near-interface O vacancy with 2 incorporated H atoms in an amorphous Al₂O₃/bixbyite In₂O₃(001) stack, in bixbyite In₂O₃, 0.0 Å from interface 1 | r2SCAN (remark: one site in one model; the passivant doesn't stay bonded at the defect; a nearby site is lower; a lower state of another sort isn't counted; its depth differs with its charge; not checked against measurements) | binding energy (positive if bound) relative to 2 separate atoms of interstitial H 7.3 Å into the bixbyite In2O3 (Fermi level at the VBM of bixbyite In2O3): -1.42 eV